Computed values

Compound; Case; Method; Remark; Spacing between the facing atomic planes of layers 1 and 2 (from the bottom) [Å]; Spacing between the facing atomic planes of layers 2 and 3 (from the bottom) [Å]; Spacing between the facing atomic planes of layers 3 and 4 (from the bottom) [Å]; Spacing between the facing atomic planes of layers 4 and 5 (from the bottom) [Å]
5-layer stack of MoS2 in AbA BcB AbA BcB CaC stacking; stacking written from the bottom layer up, anion sites capitalized; DFT (LDA); not checked against measurements; 2.889; 2.900; 2.900; 2.890
a 5-layer stack of WSe2 in AbA CaC AbA CaC AbA stacking; sites lettered from the bottom, anions in capitals; DFT (LDA); not checked against measurements; 3.081; 3.088; 3.088; 3.081